crystal & case & functional & remark & work function change upon coating (vacuum level shift, no band bending) [eV] \\
\hline
bare GaN(10-10) surface & ordered monolayer of the carboxylic acid C13H26O2 (R-COOH → RCOO* + H*, R = dodecyl, H* on a surface anion), 2.43 molecules per nm², 2 per cell & BEEF-vdW on rev-vdW-DF2 geometries & this kind of calculation missed its lab check; such changes were mostly too negative & -0.99 \\